gas-phase reaction cyclo[CH2CH2CH2CH2CH2CH2CH2CH2] → cyclo[CH2CH2CH2CH2CH2CH2CH2CH] + H by optB88-vdW//PBE0-D3(BJ) -> molar enthalpy of reaction at 298 K 381.5 kJ/mol
the gas-phase reaction Pd(acac)2 + NH3 → Pd(NH2)(acac) + Hacac, acac: acetylacetonato by ωB97M-V//PBE0-D3(BJ) in PySCF (remark: not checked against measurements) -> reaction enthalpy change, ΔH_rxn (298 K) 166.0 kJ/mol
gas-phase reaction iPr-dad → CH3CH(CH3)NCHCHN + CH3CHCH3, iPr-dad: 1,4-diisopropyl-1,4-diazabutadiene by PBE0-D3(BJ) (remark: not checked against measurements) -> molar enthalpy of reaction at 298 K 308.2 kJ/mol, entropy change of the reaction at 298 K and 1 bar 215 J/(mol K)
gas-phase protolysis Ru(CH3)Cp(CO)2 + N2H4 → Ru(NH2NH)Cp(CO)2 + CH4 by r2SCAN-D4//ωB97X-D3(BJ) (remark: the same calculation in ωB97M-V missed its lab check on transition metals' reaction enthalpies) -> enthalpy change from reactants to products at 298 K -15.4 kJ/mol
the gas-phase reaction BH2(NMe2) → BH + HNMe2 by ωB97M(2)//PBE0-D3(BJ) (remark: not checked against measurements) -> reaction enthalpy change, ΔH_rxn (298 K) 518.0 kJ/mol
gas-phase reaction Sn(NMe2)2 → SnH(NMe2) + MeN=CH2 by ωB97M-V//PBE0-D3(BJ) (remark: not checked against measurements) -> reaction enthalpy change, ΔH_rxn (298 K) 124.5 kJ/mol, ΔG (298 K, 1 bar) 74 kJ/mol, ΔG (500 K, 1 bar) 38 kJ/mol, ΔG (700 K, 1 bar) 2 kJ/mol
reaction of HfCl4 with HCOOH to form Hf(HCOO)Cl3 and HCl in the gas phase by PW6B95-D3(BJ)//ωB97X-D3(BJ) (remark: the same calculation in ωB97M-V missed its lab check on transition metals' reaction enthalpies) -> enthalpy change from reactants to products at 298 K -1.0 kJ/mol
the gas-phase reaction Ge(hmds)2 + NH3 → Ge(NH2)(hmds) + SiMe3(NHSiMe3), hmds: bis(trimethylsilyl)amido by r2SCAN-D4//PBE0-D3(BJ) (remark: not checked against measurements) -> reaction enthalpy change, ΔH_rxn (298 K) -14.0 kJ/mol